wurtzite GaN (space group P6_3mc), chromium incorporated on the gallium sublattice (Cr_{Ga}), charge 0, spin 3/2, about C1 symmetry, nucleus: Ga with 4 N at 1.94 to 1.95 Å, 3.21 Å from the atom with the most spin by HSE06 (remark: the isotropic part lacks core polarization) => smallest-magnitude principal value of the ⁶⁹Ga hyperfine tensor 28.0 MHz, ⁶⁹Ga principal hyperfine coupling constant (second largest in magnitude) 28.6 MHz, ⁶⁹Ga A-tensor eigenvalue of largest magnitude 32.7 MHz